reaction CH3OH* → CH3* + OH* on Ru(10-15) precovered with 2.4 Me-amd per nm², 1.69 nm² cell, Me-amd: N,N'-dimethylacetamidinate by harmonic transition-state theory on rev-vdW-DF2 (remark: this method missed its lab check on clean surfaces' barriers) => log10 of the forward rate coefficient in s⁻¹ at 200 °C -1.0, log10 of the forward rate coefficient in s⁻¹ at 300 °C 1.6, log10 of the forward rate coefficient in s⁻¹ at 400 °C 3.4, log10 of the reverse rate coefficient in s⁻¹ per surface site at 300 °C, for unit coverages of the reacting species -7.0, log₁₀ of the reaction probability per gas-surface collision at 300 °C, without blocking by the layer -9.4
decomposition of chemisorbed or physisorbed Ru(C2H5)Cl(CO)3 to surface-bound Ru(C2H4)Cl(CO)3 and H on Al/Ru-terminated RuAl(110) by harmonic transition-state theory on rev-vdW-DF2 (remark: this method missed its lab check on barriers; a ligand is bound by another atom than usual) => log10 of the forward rate coefficient in s⁻¹ at 200 °C -1.4, log10 of the forward rate coefficient in s⁻¹ at 300 °C 0.9, log10 of the forward rate coefficient in s⁻¹ at 400 °C 2.6, log10 of the reverse rate coefficient in s⁻¹ per surface site at 300 °C, for unit coverages of the reacting species -2.8
reaction Mo(C6H6)* → Mo(cyclo[CCHCHCHCHCH])* + H* on Mo(321) by harmonic transition-state theory on rev-vdW-DF2 (remark: this method missed its lab check on barriers; an adsorbate's ring lies on the surface, and has nearly left its metal; the barrier may be too low, as DFT didn't follow the whole path) => log10 of the forward rate coefficient in s⁻¹ at 200 °C 6.4, log10 of the forward rate coefficient in s⁻¹ at 300 °C 7.6, log10 of the forward rate coefficient in s⁻¹ at 400 °C 8.5, log10 of the reverse rate coefficient in s⁻¹ per surface site at 300 °C, for unit coverages of the reacting species 3.5
reaction CH3* → CH2* + H* on Si-terminated PtSi(011) (axes b < a < c) precovered with 3.8 CH3 per nm², slab area 1.58 × 10⁻¹⁴ cm² per cell by harmonic transition-state theory on RPBE//rev-vdW-DF2 => log10 of the forward rate coefficient in s⁻¹ at 200 °C -8.1, log10 of the forward rate coefficient in s⁻¹ at 300 °C -4.5, log10 of the forward rate coefficient in s⁻¹ at 400 °C -2.0, log10 of the reverse rate coefficient in s⁻¹ per surface site at 300 °C, for unit coverages of the reacting species 3.2
O transfer from adsorbed MoOBr4 to the Mo/Si-terminated tetragonal MoSi2(110) surface to give MoBr4* and O* by harmonic transition-state theory on r2SCAN+rVV10//rev-vdW-DF2 (remark: the same calculation in rev-vdW-DF2 missed its lab check on barriers) => log10 of the forward rate coefficient in s⁻¹ at 200 °C 6.9, log10 of the forward rate coefficient in s⁻¹ at 300 °C 7.9, log10 of the forward rate coefficient in s⁻¹ at 400 °C 8.7, log10 of the reverse rate coefficient in s⁻¹ per surface site at 300 °C, for unit coverages of the reacting species -0.6, reactive sticking coefficient at 300 °C (log10) 0.0
CCCHCCF* → CCCHCC* + F* on Al/Cu-terminated θ-CuAl2(101) by harmonic transition-state theory on rev-vdW-DF2 (remark: this method missed its lab check on barriers) => log10 of the forward rate coefficient in s⁻¹ at 200 °C 8.3, log10 of the forward rate coefficient in s⁻¹ at 300 °C 9.0, log10 of the forward rate coefficient in s⁻¹ at 400 °C 9.5, log10 of the reverse rate coefficient in s⁻¹ per surface site at 300 °C, for unit coverages of the reacting species -7.3
PH(a) → H(a) + P(a) dissociation step on the Co/Si-terminated CoSi2(110) facet by harmonic transition-state theory on r2SCAN+rVV10//rev-vdW-DF2 (remark: the same calculation in rev-vdW-DF2 missed its lab check on barriers) => log10 of the forward rate coefficient in s⁻¹ at 200 °C 10.4, log10 of the forward rate coefficient in s⁻¹ at 300 °C 11.0, log10 of the forward rate coefficient in s⁻¹ at 400 °C 11.4, log10 of the reverse rate coefficient in s⁻¹ per surface site at 300 °C, for unit coverages of the reacting species 6.2
reaction Ni(acac)2* → Ni(acac)* + acac* on Ni/Si-terminated NiSi(111) precovered with 3.9 I per nm², 1.54 nm² cell, acac: acetylacetonate by harmonic transition-state theory on RPBE//rev-vdW-DF2 (remark: no saddle, and the path may rise further; may be too fast, as any rise to the separated fragments isn't counted; DFT didn't follow the whole path; the reactant is unbound in this method, so this means little) => log10 of the forward rate coefficient in s⁻¹ at 200 °C 11.4, log10 of the forward rate coefficient in s⁻¹ at 300 °C 11.6, log10 of the forward rate coefficient in s⁻¹ at 400 °C 11.8